Task: estimate the r²SCAN+rVV10 result for Zn2SrSb2 (space group P-3m1) (remark: without LO-TO splitting).
Answer: top zone-centre optical mode 172 cm^-1

Q: What does r²SCAN+rVV10 give for VFe2Se4 (space group C2/m) (remark: has imaginary modes; without LO-TO splitting)?
A: The top zone-centre optical mode is 247 cm^-1.